Simulation summary

Task: estimate the HSE06+D3(BJ) result for a 2D sheet of ZrTi2Se6 (No. 12) (1 layer).
Answer: calculated energy gap 0.46 eV